First-principles data

crystal	case	functional	remark	result
wurtzite CoO(0001) with 5.7 bridging OH per nm² (a model of cobalt's native oxide)	reaction O-[C6H11]* + MoCl5 → O-MoCl4* + [C6H11]Cl* at a full inhibitor layer of 3-hexyne (bound by hexyne + H* → C6H11*; 2.8 per nm²), less one molecule per cell,, 1.40 nm² cell, gas at 10 Pa	transition-state theory on HSE06-D3(BJ)//r²SCAN+rVV10	not checked against measurements; an unconfirmed saddle; its electronic state is in doubt; other bonds change too; with estimated vibrations	log10 of the site-normalised net rate (s⁻¹) at 250 °C, parallel reactions not considered -17.1; log10 of the site-normalised net rate (s⁻¹) at 400 °C, parallel reactions not considered -10.3; log10 of the site-normalised net rate (s⁻¹) at 550 °C, parallel reactions not considered -6.1
bare Ru(0001)	reaction Ir(acac)3 → Ir(acac)2* + acac* (Ir(acac)3 = tris(acetylacetonato)iridium), 1.57 nm² cell	optB88-vdW//r²SCAN+rVV10	not checked against measurements	reaction energy to the adsorbed products relative to the separated reactants (annealed surface) -3.40 eV
a-SiO2 (4.1 OH/nm²) bearing O-Ru(EtCp)* formed by O-H* + Ru(EtCp)(NC4H4) → O-Ru(EtCp)* + C4H4NH	H2 adsorbed, lateral cell area 1.45 nm², under 10 Pa of gas	transition-state theory on ωB97M-V//r²SCAN+rVV10	not checked against measurements; one patch of a glass that a learned potential made; the precursor's own reaction is doubtful; the slab has a lower form	common logarithm of the fraction of sites occupied by the intact molecule at equilibrium at 250 °C, disregarding reactions -6.6
bare CoSi2(111), ending in a Si-Co-Si trilayer	tricarbonyl(trimethylenemethane)ruthenium adsorbed on a full inhibitor layer of aniline (bound by aniline → C6H6N* + H*; 3.6 per nm²), 1.10 nm² cell	rev-vdW-DF2//r²SCAN+rVV10	not checked against measurements	energy of molecular adsorption, with negative values meaning bound -0.52 eV
bare W(110)	reaction Hf(MeCp)2Me2 → C14H19Hf* + H* (by C-H scission; Hf(MeCp)2Me2 = dimethylbis(methylcyclopentadienyl)hafnium) at a full inhibitor layer of aniline (bound by aniline → C6H6N* + ½ H2; 2.7 per nm²), less one molecule per cell,, 1.48 nm² cell	optB88-vdW//r²SCAN+rVV10	not checked against measurements	energy of the transition state with respect to the separated reactants -0.52 eV; energy barrier with respect to the adsorbed state 0.75 eV; transition-state energy difference between the inhibited and uninhibited surfaces (inhibited − uninhibited, each at its best site) 1.14 eV; energy change of reaction from isolated reactants to adsorbed products -1.47 eV
Pt(111) (clean surface)	reaction C6H15O3Si* + H2O → Si(nPr)(OMe)3 + OH* at a full inhibitor layer of trimethoxy(propyl)silane (bound by Si(nPr)(OMe)3 → SiC6H15O3* + ½ H2; 1.8 per nm²), 1.67 nm² of surface per supercell	r²SCAN+rVV10	this method missed its lab check on layers' densities and losses	energy barrier with respect to the adsorbed state 1.65 eV; energy of the transition state with respect to the separated reactants 1.03 eV; energy change of reaction from isolated reactants to adsorbed products 0.28 eV; E(separated products) − E(separated reactants) 1.64 eV; reaction energy for desorption of the gaseous product 1.36 eV
AlN(0001), with NH2 on three in four of the top Al atoms and NH3 on the rest, carrying the product of N-H* + Mo(NMe2)4 → N-Mo(NMe2)3* + HNMe2	reaction Mo(NMe2)3* + H2 → MoH(NMe2)2* + HNMe2, 1.00 nm² of surface per supercell	HSE06-D3(BJ)//r²SCAN+rVV10	not checked against measurements; the polar slab has an unscreened field; the precursor's own reaction is doubtful; the reference surface relaxed to a lower form	energy barrier with respect to the adsorbed state 1.20 eV; energy of the transition state with respect to the separated reactants 1.10 eV; E(separated products) − E(separated reactants) -0.13 eV
amorphous MoO3 surface bearing 4.1 OH groups per square nanometer, a model of the native oxide on Mo metal	reaction Ru(EtCp)2 → C14H17Ru* + H* (by C-H scission, and then H2O leaves to the gas; Ru(EtCp)2 = bis(ethylcyclopentadienyl)ruthenium) at a full inhibitor layer of butanethiol (bound by BuSH + OH* → C4H9S* + H2O; 4.1 per nm²), less one molecule per cell,, lateral cell area 1.46 nm², under 10 Pa of gas	transition-state theory on optB88-vdW//r²SCAN+rVV10	not checked against measurements; one patch of a glass that a learned potential made; the product can fall back, so it assumes a further step that takes 1 s; with estimated vibrations	log10 of the site-normalised net rate (s⁻¹) at 150 °C, parallel reactions not considered -12.5; log10 of the site-normalised net rate (s⁻¹) at 250 °C, parallel reactions not considered -11.5; log10 of the site-normalised net rate (s⁻¹) at 350 °C, parallel reactions not considered -11.1
clean NiAl(110) surface	reaction [C6H6N]* + Ru(EtCp)2 → EtCp* + [C6H6N]Ru(EtCp) (Ru(EtCp)2 = bis(ethylcyclopentadienyl)ruthenium) at a full inhibitor layer of aniline (bound by aniline → C6H6N* + ½ H2; 4.3 per nm²), 0.92 nm² of surface per supercell	rev-vdW-DF2//r²SCAN+rVV10	not checked against measurements; a structure isn't fully relaxed; a surface atom is drawn up, over an unknown barrier; from a constrained structure, not a true saddle	energy of the transition state with respect to the separated reactants 4.59 eV; energy barrier with respect to the adsorbed state 5.29 eV
clean TiN(100) surface	tris(cyclopentadienyl)lanthanum adsorbed on a full inhibitor layer of butanethiol (bound by BuSH → C4H9S* + ½ H2; 5.6 per nm²), 1.78 nm² of surface per supercell	optB88-vdW//r²SCAN+rVV10	not checked against measurements; the reference layer relaxed to a lower form	energy of molecular adsorption, with negative values meaning bound -0.90 eV
Cu(111) (clean surface)	reaction [C3H7O]* + HfCl4 → Cl* + [C3H7O]HfCl3 at a full inhibitor layer of isopropanol (bound by iPrOH → C3H7O* + ½ H2; 3.4 per nm²), lateral cell area 1.48 nm², under 10 Pa of gas	transition-state theory on rev-vdW-DF2//r²SCAN+rVV10	not checked against measurements; an upper limit; with estimated vibrations	log10 of the reactive sticking probability at 250 °C 0.0
non-crystalline HfO2 with 6.7 surface OH groups per square nanometer	reaction Hf(NEtMe)4 → Hf(NEtMe)3* + NEtMe* (Hf(NEtMe)4 = tetrakis(ethylmethylamido)hafnium), lateral cell area 1.19 nm², under 10 Pa of gas	transition-state theory on optB88-vdW//r²SCAN+rVV10	r2SCAN+rVV10 missed its lab check on sticking probabilities; crowded by its periodic images; includes a rearrangement of the surface; one patch of a glass that a learned potential made; with estimated vibrations	log10 k_fwd (k_fwd in s⁻¹, adsorbed reactant) at 250 °C -0.5
Co(0001) (clean surface)	reaction [C4H9S]* + CoCp2 → C5H5* + [C4H9S]Co(C5H5) (CoCp2 = bis(cyclopentadienyl)cobalt) at a full inhibitor layer of butanethiol (bound by BuSH → C4H9S* + ½ H2; 6.1 per nm²), less one molecule per cell,, lateral cell area 1.47 nm², under 10 Pa of gas	transition-state theory on optB88-vdW//r²SCAN+rVV10	not checked against measurements; a structure isn't fully relaxed; an inhibitor lifts off the surface, over an unknown barrier; from a constrained structure, not a true saddle; its electronic state is in doubt; with estimated vibrations	log10 k_fwd (k_fwd in s⁻¹, adsorbed reactant) at 250 °C -13.4
Si(100)-(2×1), with one H on each dimer atom, carrying the product of Si-H* + Ru(C6H6)(chd) → Si-Ru(C6H6)(chd·H)*	reaction Ru(C6H6)(chd·H)* + H2 → RuH(C6H6)* + chd·H2, 1.18 nm² of surface per supercell	HSE06-D3(BJ)//r²SCAN+rVV10	not checked against measurements; the gaseous product is hardly bound there	energy change of reaction from isolated reactants to adsorbed products 0.30 eV
β-Si3N4(0001) with a mixed termination of Si-H at 6.0 nm⁻² and NH at 6.0 nm⁻²	reaction Si-H* + Ru(dmbd)(CO)3 → Si-Ru(CO)3(dmbd·H)* (Ru(dmbd)(CO)3 = tricarbonyl(2,3-dimethylbutadiene)ruthenium), lateral cell area 1.50 nm², under 10 Pa of gas	transition-state theory on r²SCAN+rVV10	this method missed its lab check on sticking probabilities; the product can fall back, so it assumes a further step that takes 1 s; with estimated vibrations	log10 of the site-normalised net rate (s⁻¹) at 150 °C, parallel reactions not considered -21.7; log10 of the site-normalised net rate (s⁻¹) at 250 °C, parallel reactions not considered -20.2; log10 of the site-normalised net rate (s⁻¹) at 350 °C, parallel reactions not considered -19.2; log10 of the site-normalised net rate (s⁻¹) at 450 °C, parallel reactions not considered -18.4
Mo(110) (clean surface)	MoO2Cl2 adsorbed on a full inhibitor layer of benzoic acid (bound by PhCOOH → C7H5O2* + ½ H2; 2.0 per nm²), lateral cell area 1.54 nm², under 10 Pa of gas	transition-state theory on r²SCAN+rVV10	not checked against measurements; with estimated vibrations	common logarithm of the fraction of sites occupied by the intact molecule at equilibrium at 400 °C, disregarding reactions 0.0